[rev-vdW-DF2] BOC(CF3)(CHC(CF3)(O)) adsorbate on Rh(100): d_max(C-F) within the adsorbate = 1.36 Å